## C₂₀H₁₆Cl₄Cu₄P₄ (P1̄)
rVV10 results
remark: doubtful
hole mass (harmonic mean over directions): 6.734 m_e

## Sr₃Sb₂O₈ (R3̄m), (0001) biaxial strain, ε = +1%
r2SCAN meta-GGA results
remark: doubtful
hole mass (harmonic mean over directions): 3.057 m_e

## γ-glycine (C₂H₅NO₂)
rVV10 results
remark: doubtful
hole mass (harmonic mean over directions): 4.946 m_e

## alpha-NiMoO4 (C2/m), +1.6% biaxial strain in the (001) plane
DFT (PBEsol) results
remark: doubtful
hole mass (harmonic mean over directions): 1.417 m_e

## SnSr₆O₈ (Fm3̄m)
N12 results
hole mass (harmonic mean over directions): 1.320 m_e
shear modulus (Hill average): 55.05 GPa
Young's modulus (Hill average): 137.5 GPa
elastic constant C11: 170.0 GPa
elastic constant C12: 51.63 GPa

## In₂Zn₅O₈ (I4̄m2)
GAM results
hole mass (harmonic mean over directions): 0.672 m_e

## In₂O₃ (indium(III) oxide) (C2/m), (001) biaxial strain, ε = +1.5%
DFT (PBEsol) results
hole mass (harmonic mean over directions): 1.444 m_e
energy relative to the unstrained cell: 3.864 meV/atom
mean in-plane stress, positive in tension: 2.929 GPa

## VCa₂O₄ (Pbam), in the ferromagnetic phase
BLYP results
hole mass (harmonic mean over directions): 3.006 m_e
largest spin moment on one atom: 0.987 μB